Computed values

We ran PBE on the (100) face of TiTaCo₂Si₂ (Pmn2₁) (7.3 Å film) and found that its electron work function is 4.54 eV.